GGA-PBEsol predicts that Co₆MoTa (P6̄m2) (-2.25% isotropic strain within the (0001) plane) has a unit-cell edge length a of 4.955 Å, a c of 4.119 Å, a density of 11.96 g/cm^3, a mean NN distance of 2.407 Å, a minimum first-shell coordination distance d_min of Ta of 2.478 Å and a distance from tantalum to the furthest atom in its first coordination sphere of 2.547 Å. PBE+D3(BJ) predicts that ordered WS₀.₇₅Se₁.₂₅ (Cm) has a unit-cell edge length a of 25.71 Å, a unit cell dimension b of 3.230 Å, a c of 5.589 Å, a density of 8.975 g/cm^3, a mean NN distance of 2.458 Å and a β (conventional cell) of 102.2 deg.